DFT results

crystal, symmetry, system, functional, remark, result
Rb₂HOBr(010) surface, "P2₁/m, no. 11", 11.0 Å film, GGA-PBEsol, -, calculated direct band gap 3.006 eV
intermetallic HfWZn₄, "F4̄3m, no. 216", "neutral Hf-on-Zn antisite (Hf_Zn), 24-atom cell, from the pure elements", PET-MAD-S 1.6 (machine-learned potential), -, formation energy 1.27 eV
intermetallic Pd₂Au₂Ag₃(110) surface, "C2/m, no. 12", 11.0 Å film, PET-MAD-S 1.6 (machine-learned potential), -, surface energy per unit area 1.34 J/m²
strontium titanium manganese selenide Sr₂TiMnSe₆, "P3̄m1, no. 164", -, GGA-PBEsol, -, calculated bandgap 0.00 eV
intermetallic Sc₂IrAl, "Fm3̄m, no. 225", "neutral Ir vacancy defect (Vac_Ir), 32-atom cell", HSE06 hybrid DFT, -, mean density of states in a window of roughly ±0.4 eV centred on E_F 0.343 states/eV per atom
weberite-type Ag₂Te₂O₇, -, "vanadium-on-Te substitution (site 2 of 2), 1 in 8", TM, doubtful: it includes the strain energy of another functional's geometry, substitutional energy -4.31 eV
intermetallic Zr₃CoAl₃Sn₂, "P6̄2m, no. 189", -, MACE-MPA-0 (machine-learned potential), -, incompressibility 99 GPa
Ni3Au2In2, R-3m, "(0001) surface, 20.0 Å film", r2SCAN meta-GGA, -, mean density of states in a window of roughly ±0.2 eV centred on E_F 0.523 states/eV per atom